Sn4CO [No. 10] by PBEsol => mean Sn-site bond distance (CN = 3) 2.425 Å
Sr4CdSnP2As2 [No. 6] by r2SCAN => mean Sn-site bond distance (CN = 3) 2.716 Å